Calculated properties

Ca replacing Ta (Ca_{Ta}) (12-fold site) in Ta3B2 in P4/mbm, tetragonal (1 in 18) was studied in r2SCAN+SOC, where its density of states within about 0.4 eV of the Fermi level equals 0.331 states/eV per atom.
Li replacing Zn (Li_{Zn}) in ZnRh3La2P4 in P-4m2, tetragonal (1 in 4) was studied in r²SCAN, where its density of states within about 0.4 eV of the Fermi level equals 0.374 states/eV per atom.